Computed values

LuYO4, (010)-oriented film, thickness ≈ 7 Å, indices referred to the ordered cell, Dy substituted for the outermost Lu by PBEsol => ionisation energy 3.3 eV
Ag4Cu3 (001) surface (C2/m), 7.5 Å thick film by PBEsol (remark: doubtful) => near-Fermi-level density of states (DOS, window half-width ≈ 0.2 eV) 0.338 states/eV per atom
InSiTe3 (P-31m) by rev-vdW-DF2 => GH 15.09 GPa, isotropic Young's modulus in the Voigt–Reuss–Hill (VRH) scheme 38.05 GPa, elastic stiffness constant C11 72.20 GPa, elastic stiffness constant C12 23.75 GPa, elastic stiffness constant C13 11.01 GPa, elastic stiffness constant C33 29.88 GPa
Zr6RuTe2 (P31m), I substituting for Te, 1 in 6 by PBEsol => substitution energy E_sub 1.3 eV
Cs2K2OsO4 (C2/m), In substituting for Os, 1 in 4 by r2SCAN => computed largest energy gap near the Fermi level 0.714 eV, computed energy gap between occupied and unoccupied states 0.000 eV
Ag7Sn (Fm-3m), neutral interstitial C, supercell of 32 atoms, under silver-rich conditions by HSE06 (remark: doubtful: it includes the strain energy of another functional's geometry) => defect formation energy 4.4 eV
Mo2SnS6 (P3m1), substitutional vanadium on the Mo site (site 1 of 2), 1 out of 8 by vdW-DF2 => substitution energy E_sub -0.2 eV
YLuSb2O8 (C2) by HSE06 => computed bandgap 4.2 eV
Ru2RhCo3Al6 (P1) by HSE06 (remark: doubtful: a missing or small moment may come from starting with too little spin, or none) => near-Fermi-level density of states (DOS, window half-width ≈ 0.4 eV) 0.181 states/eV per atom
Mg2CoBr6 (P-31m), nanosheet, 2-layer stack by HSEsol => maximum atom-resolved spin moment 2.649 μB
YCu2O4 (C2/c) by PBEsol+DMFT (remark: doubtful: the cells may differ in a second way, such as a distortion that only some of them made, so their differences needn't come from the stated change) => maximum dynamically screened moment of a d shell in the paramagnetic state 0.329 μB, largest instantaneous d-electron local moment 0.864 μB
CaCu9Cd2 (100) surface (P4/mbm), 12.4 Å thick film by PET-OMat-S (machine-learned potential) => E_surf 1.3 J/m^2